Simulation summary

When C$_8$H$_{16}$Br$_4$S$_2$Te (P2$_1$/c) is calculated with r²SCAN+rVV10, the sulfur 3p occupation number per atom is 3.9, the bromine 4p occupation number per atom is 5.4 and the barycentre of the filled part of the Br 4p band referenced to the valence band edge E$_v$ is -1.59 eV. When Sr$_2$Ni$_4$Ga$_3$Si (strontium nickel gallium silicide) (P$\bar{4}$m2) is calculated with r2SCAN, the ρλ figure of merit along the worst transport axis is 30.3 ×10⁻¹⁶ Ω m². We ran r2SCAN on CaAgVO4 (Pnma) and found that its r2SCAN-calculated gap in the absence of spin-orbit effects is 2.51 eV. We ran r²SCAN+rVV10 on La$_4$SiAsTe$_2$ (P2/m) and found that its C11 is 109 GPa, its C12 is 32.5 GPa, its C13 is 46.2 GPa, its C22 is 108 GPa, its C23 is 46.1 GPa and its C33 is 93.3 GPa.